Computed values

| formula | symmetry | theory | calculated band gap [eV] | experimental value |
|---|---|---|---|---|
| RhHf7V7W5O48 | No. 1 | hybrid DFT (HSE06) | 3.51 | - |
| SnO2 (tin(IV) oxide) | No. 60 | hybrid DFT (HSE06) | 3.18 | SnO2 (P42/mnm): band gap 3.5 eV (approximate) |